Compound & Symmetry & Case & Functional & Remark & Result \\
\hline
clean Si(111)-(2×2) adatom–rest-atom surface & - & surface Si atom (bonded to 3 Si, and to C of the adsorbate; 1.1 Å below the adsorbate-free surface's top heavy atom) beside reacted AlMe3 (split into C2H6Al (on Si) and CH3 (on Si)), 0.65 nm⁻² coverage & HSE06 ΔSCF on r2SCAN+rVV10 geometries & its lab check passed, but had no case like this; the real surface's full reconstruction is left out; other products may be lower & core-level Si 2p3/2 binding energy (from the vacuum level of the adsorbate-free surface, calibrated to one measured line) 104.16 eV; core-level Si 2p3/2 binding-energy shift (relative to the substrate's own line) 0.05 eV \\
clean Re(0001) & - & ordered monolayer of the phosphonic acid C8H19O3P (R-PO(OH)2 → RPO3H* + ½ H2, R = octyl), molecular coverage 5.08 nm⁻², 1 per periodic cell & rev-vdW-DF2 & this kind of calculation missed its lab check; such tilts were far too large & tilt of the tails from the surface normal 33 degrees \\
Ge substituting for one Si atom at a depth of 2.1 Å in Sc-terminated ScSi(010) & - & axes labelled so that c < a < b & RPBE on rescaled rev-vdW-DF2 geometries & the same calculation in rev-vdW-DF2 missed its lab check on pure metals; run without spin, though it may be magnetic; reference state: run without spin, though it may be magnetic & segregation energy (from the like site 5.4 Å deep, negative if this site is favored) -0.01 eV \\
amorphous 1:4:1 indium-gallium-zinc oxide & - & Ga atom (bonded to 5 O; 3.85 Å from the defect) at an O vacancy holding one H (charge +1; as H on metal; the missing O was bonded to 1 In, 1 Ga and 2 Zn; nearest metals Zn at 1.9 Å, Zn at 1.9 Å, In at 2.2 Å, Ga at 2.5 Å and Ga at 3.6 Å) & DFT (r2SCAN) & not checked against measurements; a learned potential made the glass; without the cell's charged background, about 0.2 eV higher per unit of positive charge; with the core hole its sign may differ & initial-state Ga 1s binding-energy shift (relative to its element's mean in the defect-free film) -0.06 eV; initial-state Ga 1s binding-energy shift (relative to the same atom without the defect) 0.07 eV \\
bare TiO2 rutile (110) surface & - & surface Ti atom (bonded to 5 O, and to Cl of the adsorbate; 1.0 Å below the adsorbate-free surface's top heavy atom) beside reacted SiMe3Cl (split into C3H9Si (on O) and Cl (on Ti)), 0.87 nm⁻² coverage & r2SCAN ΔSCF on r2SCAN+rVV10 geometries & its lab check passed, but had no case like this; other products may be lower; less sure, as electrons probably drifted into a level that the hole pulls down; less sure for a transition metal in a compound & core-level Ti 2p3/2 binding-energy shift (relative to the substrate's own line) 0.20 eV; final-state (screening) part of the Ti 2p3/2 shift (relative to the substrate's own line) 0.02 eV \\
wurtzite GaN & P6_3mc, #186 & Fe–Li defect pair (Fe_{Ga}–Li_{Ga}), charge -2, spin 5/2, about Cs symmetry, nucleus: Ga with 4 N at 1.93 to 1.96 Å, 3.21 Å from the atom with the most spin, mean of 2 alike & DD-PBE0 on HSE06 geometries & the isotropic part lacks core polarization & isotropic ⁶⁹Ga hyperfine coupling a 8.26 MHz; axial ⁶⁹Ga hyperfine coupling b (A∥ = a + 2b) 0.87 MHz \\
O-vacancy defect near the SiO2/Si0.5Ge0.5(001) interface, Si0.5Ge0.5 strain-free & - & d_int = 0.0 Å (in a-SiO2, from interface #1) & TASK & one site in one model; one charge is only metastable; the same calculation in HSE06 missed its lab check & transition level above valence band of Si0.5Ge0.5 (0/-1) 3.55 eV; transition level above valence band of Si0.5Ge0.5 (0/-2) 2.40 eV; transition level above valence band of Si0.5Ge0.5 (-1/-2) 1.25 eV \\
amorphous indium zinc oxide with an atomic In:Zn ratio of 1:3 & - & Zn atom (neighbours O at 1.85, 1.90 and 1.94 Å; nearest metal Zn at 2.73 Å; 2.59 Å from the defect) at an O vacancy (charge +2; the missing O was bonded to 1 In and 3 Zn; nearest metals Zn at 2.3 Å, In at 2.3 Å, Zn at 2.6 Å, Zn at 2.7 Å and Zn at 2.7 Å) & r2SCAN ΔSCF & not checked against measurements; a learned potential made the glass; without the cell's charged background, about 0.2 eV higher per unit of positive charge & core-level Zn 2p binding-energy shift (relative to its element's mean in the defect-free film) 0.48 eV \\
MgO(100) surface without adsorbates & - & one impact of a neutral 25 eV Ar atom, incident along the normal, aimed at a point 0.1 Å from the highest Mg atom, on a line that passes 0.10 Å from Mg at the top and 0.09 Å from O 2.1 Å below the top, slab at 0 K & r2SCAN molecular dynamics & one trajectory, not a mean & greatest depth of the Ar (below the host's highest atom, negative above it) -0.96 Å; closest approach of the projectile to any Mg atom 1.51 Å; closest approach of the projectile to any O atom 2.32 Å \\
4H-CSi & - & Mg–Si defect pair (Mg_{Si}–Si_{C}), on the quasi-cubic site of C and the quasi-cubic site of Si, net spin 1 μB at charge -1 and 0 μB at charge -2 & hybrid DFT (HSE06) & the pair isn't bound at some charges; such values missed their lab check & emission width at 0 K (hole capture at charge -2) 0.36 eV \\
amorphous 1:1:4 indium-gallium-zinc oxide & - & Zn atom (with a share of the trapped electrons; neighbours O at 1.98, 1.98 and 2.16 Å; nearest metal Zn at 2.51 Å; 1.51 Å from the defect) at an O vacancy (charge 0; the missing O was bonded to 1 In and 3 Zn; nearest metals Zn at 1.5 Å, Zn at 1.6 Å, Zn at 1.6 Å, In at 2.4 Å and Zn at 3.6 Å) & HSE06 ΔSCF on r2SCAN geometries & not checked against measurements; a learned potential made the glass & core-level Zn 2p binding-energy shift (relative to its element's mean in the defect-free film) 0.43 eV \\
excess chlorine atom in a-Ta75Si25 & - & neglecting quantum-mechanical tunneling, mean for the set of cells & PBEsol + harmonic transition-state theory on rescaled r2SCAN geometries and vibrations & not checked against measurements; a most stable site has a host atom moved to another place, and a lower one may have been missed; the glass itself settled at a site, which makes this unsure; for H in metallic glasses such barriers are mostly above the measured ones; a learned potential made the glass; may be off by several orders of magnitude & log10 of the diffusivity in m²/s (25 °C) -46.0; log10 of the diffusivity in m²/s (100 °C) -38.1; log10 of the diffusivity in m²/s (400 °C) -24.0 \\
CdF2 (111) & - & reaction CdBr* + F* + HBr(g) → CdBr2* + HF(g) at a top Cd atom (originally bonded to 7 F), surface unit cell of 1.50 nm² & RPBE//r2SCAN+rVV10 & not checked against measurements & reaction energy of the ligand's uptake -0.65 eV \\
amorphous 4:1:1 indium-gallium-zinc oxide & - & O atom (bonded to 3 In and 1 Zn at 1.88 to 2.24 Å), defect-free quenched configuration #7 & DFT (r2SCAN) & such values missed their lab check; a learned potential made the glass & quadrupole coupling C_Q of ¹⁷O -1.12 MHz; field-gradient asymmetry η 0.44 \\
reaction Ru(EtCp)2* → Ru(cyclo[C(CH2CH3)CCHCHCH])(EtCp)* + H* on Ru(10-15) precovered with 5.9 O per nm² & - & 1.69 nm² surface supercell & optB88-vdW//rev-vdW-DF2 & the same calculation in rev-vdW-DF2 missed its lab check on clean surfaces' barriers; the layer rearranges into a higher form than its reference, and a lower one may exist; an adsorbate's ring lies on the surface, and has nearly left its metal; an adsorbed state may be short-lived; the search may have missed a lower arrangement of the layer & activation barrier from the adsorbed reactant 0.77 eV \\
NiAl & Pm-3m & randomly placed F atoms on Ni sites, 6.1 per 100 lattice sites, or 12% of the Ni sites & r2SCAN on PBEsol geometries & many defects may have changed form on relaxing & rough share of the projected density of states at the Fermi level (on Ni) 89 %; rough share of the projected density of states at the Fermi level (on Al) 10 %; rough share of the projected density of states at the Fermi level (on F) 1 % \\
W(110)-(2×1) with 0.5 ML of O in threefold hollow sites & - & C atom (in C2H5Zn; bonded to 3 H and C) of the adsorbed product of the step ZnEt2 → ZnEt* + Et*, 0.88 nm⁻² coverage & RPBE ΔSCF on r2SCAN+rVV10 geometries & not checked against measurements; the product may have lower forms & core-level C 1s binding-energy shift (relative to C bonded to 3 H and C in gaseous ZnEt2, after adding the adsorbate-free surface's work function) -1.08 eV \\
bare (0001) surface of α-Al2O3 & - & surface Al atom (bonded to H and 3 O; 0.6 Å above the adsorbate-free surface's top heavy atom) beside the adsorbed product of the step H2 → H* + H* (H2 dissociates at a bond to H), 0.73 nm⁻² coverage & PBEsol ΔSCF on r2SCAN+rVV10 geometries & the product may have lower forms & core-level Al 2p3/2 binding-energy shift (relative to the substrate's own line) -0.48 eV \\
amorphous gallium zinc oxide with an atomic Ga:Zn ratio of 2:1 & - & O atom (bonded to 3 Ga and 1 Zn at 1.88 to 2.14 Å), defect-free quenched configuration #4 & HSE06 on r2SCAN geometries & such values missed their lab check; a learned potential made the glass & quadrupole coupling C_Q of ¹⁷O 2.63 MHz \\
amorphous indium gallium oxide with an atomic In:Ga ratio of 2:1 & - & O atom (neighbours Ga at 1.98 Å (which has 5 O), In at 2.14 Å (5 O), In at 2.18 Å (6 O), In at 2.27 Å (6 O)), sample 8, generated by quenching, no defect introduced, smeared by 1 eV, energy axis anchored to the peak position measured for ZnO & LAK with a full core hole on r2SCAN geometries & such values missed their lab check; a learned potential made the glass & onset of the O K-edge absorption (where the cross-section reaches 0.25 Mb) 531.81 eV; centroid of the O K-edge absorption (over 528 to 548 eV) 538.58 eV; peak energy of the O K-edge absorption (1st of 3 peaks) 533.4 eV; peak energy of the O K-edge absorption (2nd of 3 peaks) 537.5 eV; peak energy of the O K-edge absorption (3rd of 3 peaks) 540.3 eV \\
pristine (110) surface of rutile GeO2 & - & ordered monolayer of the sulfonic acid C6H6O3S (R-SO3H → RSO3* + H*, R = phenyl, H* on a surface anion) & rev-vdW-DF2 & this kind of calculation missed its lab check; sensitive to the slab's thickness; at one density or more, not every molecule is bonded to the surface; at one density or more, protons moved, so the layer isn't quite the equation's product & packing density with the lowest energy per molecule (out of 2.8, 3.74 and 4.2) 2.80 molecules/nm² \\
bare GaAs(111)B surface in its (2×2) phase & - & reaction H2S(g) → SH* + H* (dissociative adsorption) at two atoms of one trimer (bare As and bare As), surface cell area 1.66 nm² & RPBE//r2SCAN+rVV10 & r2SCAN+rVV10 missed its lab check on barriers; other bonds change too & reverse barrier 0.18 eV \\
gaseous TaCl2(OH)⁻ & - & doublet, rearranged, anion of: dichloro(hydroxo)tantalum & PBE0-D3(BJ)//ωB97X-D3(BJ) & - & electronic energy of the quartet relative to the doublet 0.09 eV \\
the reaction Mo(NH)I* → Mo(HI)N* on Mo/N-terminated β-Mo2N(001) & - & - & rev-vdW-DF2 & this method puts whole depositions too far uphill; the program warned about an electronic state & reaction energy (each species adsorbed separately) 2.19 eV \\
hydroxylated m-ZrO2(-111) slab with 4.5 bridge-bonded OH per nm² of surface & - & C atom (in C10H31N5Ta; bonded to 3 H and N; one of 10 alike) of reacted Ta(NMe2)5 (turned into C10H31N5Ta (with H from the slab, on O)), 0.75 nm⁻² coverage & PBEsol ΔSCF on r2SCAN+rVV10 geometries & not checked against measurements; other products may be lower & core-level C 1s binding-energy shift (relative to C bonded to 3 H and N in gaseous Ta(NMe2)5) -0.30 eV \\
gaseous GaMe2(dmae) & - & name: (2-dimethylaminoethoxo)dimethylgallium & G0W0@ωB97X-D3(BJ)//ωB97X-D3(BJ) & not checked against measurements & binding energy of occupied level 2 (counted from the highest, with levels of like energy grouped) 9.6 eV; binding energy of occupied level 3 (counted from the highest, with levels of like energy grouped) 9.9 eV; binding energy of occupied level 4 (counted from the highest, with levels of like energy grouped) 10.3 eV; binding energy of occupied level 5 (counted from the highest, with levels of like energy grouped) 12.1 eV; binding energy of occupied level 6 (counted from the highest, with levels of like energy grouped) 13.2 eV; binding energy of occupied level 7 (counted from the highest, with levels of like energy grouped) 13.3 eV \\
CH3CHCHNCH3(ads) → CH3CCHNCH3(ads) + H(ads) on Al/Cu-terminated θ-CuAl2(101) & - & - & optB88-vdW//rev-vdW-DF2 & not checked against measurements; the surface itself rearranges & reaction energy (each species adsorbed separately) 0.16 eV \\
parallel CdI2-type ZnBr2-on-HfSe2 bilayer in AbC BcA registry & - & registry given bottom first, anions in caps, strained to a shared lattice constant a & optB86b-vdW & not checked against measurements & electrostatic potential step (vacuum above minus below) 51.5 mV; interlayer shear mode of rigid layers 11.4 cm-1; interlayer breathing mode of rigid layers 27.7 cm-1 \\
single CuInP2S6-type layer of CuInP2Se6 & - & under -1% biaxial strain, relaxed from a polar initial structure, polarization up & HSE06 on r2SCAN+rVV10 geometries & not checked against measurements & computed band gap 2.1 eV \\
Si0.5Ge0.5(100)-(2×1):F (one F per dimer atom) & - & etch step F2(g) → F (on a further Ge and a further Si) + F (on the site's neighbour Si), with the surface's Ge-Si parted (the first reaction of F2 near the Ge-Si dimer bond of (*Ge)(*Si)(*SiF)GeF), at a site with one Ge that starts bonded to F at 1.75, Si at 2.40, Si at 2.47 and Ge at 2.44 Å, 1.22 nm² cell & r2SCAN+rVV10 & one random arrangement of the alloy & zero-point correction to the adsorption energy before reaction 0.03 eV; zero-point correction to the reaction energy (from the separated reactants to the product) 0.05 eV \\
β-Si3N4(0001) termination carrying 6.0 NH2 + 6.0 NH per nm² & - & C atom (in a molecule with no bond to the surface; bonded to 2 O and C) of intact adsorbed EtCOOH, 0.67 nm⁻² coverage & r2SCAN ΔSCF on r2SCAN+rVV10 geometries & its lab check passed, but had no case like this; less sure, as electrons probably drifted into a level that the hole pulls down & core-level C 1s binding energy (from the vacuum level of the adsorbate-free surface, calibrated to one measured line) 292.69 eV \\
gas-phase dissociation SbCl3(NMe3)⁺ (in loosely held pieces) → SbCl2(NMe3) + Cl⁺ & - & - & ωB97M-V//ωB97X-D3(BJ) & not checked against measurements & dissociation energy at 0 K 8.68 eV \\